First-principles data

We ran r²SCAN with HSE06 band edges + a polaron self-interaction correction on scandium replacing tin (Sc(Sn)) in tetragonal rutile SnO2 (remark: this method missed its lab check on levels) and found that its zero-phonon line energy E_ZPL for capture of an electron by the defect with charge 0 is 1.99 eV, its relaxation energy E_rel (electron capture, initial charge 0) is 1.03 eV, its average phonon energy for electron capture in charge state 0 is 52 meV, its lower-bound estimate of the Huang–Rhys parameter S for electron trapping in charge state 0 is 19.7, its classical barrier for nonradiative electron capture in the 0 charge state is 0.22 eV and its emission linewidth at 300 K for electron capture by the 0 charge state is 0.62 eV.